Simulation summary

S<sub>3</sub>Se<sub>3</sub>TiZr<sub>2</sub> (space group R3), freestanding sheet, 2 ML / PBE+D3(BJ) / electron affinity 5.4 eV
cubic AsGa, (1 1 0) surface plane, d<sub>slab</sub> = 12.1 Å / r2SCAN / electron affinity 4.0 eV; vs expt.: electron affinity = 4.07 eV (single crystal, (110) face, photoelectric threshold minus gap)
Sb4S3Te3, neutral S-on-Te antisite (site 1 of 3) in a sheet, 20-atom cell / HSE06@PBE (remark: doubtful) / electron affinity 4.0 eV
LaS<sub>3</sub>Y (space group P3m1), (11-20) surface plane, d<sub>slab</sub> = 9.0 Å / PBEsol / electron affinity 2.7 eV
CdSSeZn (space group P3m1), (11-20) surface plane, d<sub>slab</sub> = 4.1 Å / PBE0@PBE / electron affinity 3.1 eV
NY (space group Fm-3m), (0 0 1) surface plane, d<sub>slab</sub> = 7.2 Å / LDA / electron affinity 3.2 eV
marcasite-type OsP<sub>2</sub> (space group Pnnm), (0 1 0) surface plane, d<sub>slab</sub> = 14.7 Å / PBEsol / electron affinity 5.0 eV
MgZn2Se3 (space group Imm2), (010) surface, 6.1 Å film / TPSS / electron affinity 3.8 eV
N<sub>2</sub>ScY (space group P4/mmm), (1 1 0) surface plane, d<sub>slab</sub> = 11.8 Å / HSE06 / electron affinity 2.7 eV
rhombohedral Sb<sub>2</sub>Se<sub>3</sub>, freestanding sheet, 2 ML / rev-vdW-DF2 / electron affinity 5.1 eV; vs expt.: Sb2Se3 (Pnma): electron affinity = 4.15 eV
chalcopyrite P<sub>2</sub>SnZn (space group I-42d), (1 1 0) surface plane, d<sub>slab</sub> = 6.0 Å / HSE06@PBE / electron affinity 4.9 eV; vs expt.: P2SnZn (chalcopyrite, I-42d): electron affinity = 4.25 eV
t-HfO<sub>2</sub>, (1 0 0) surface plane, d<sub>slab</sub> = 8.9 Å / PBEsol / electron affinity 1.8 eV; vs expt.: HfO2 (phase not stated): electron affinity = 2.5 eV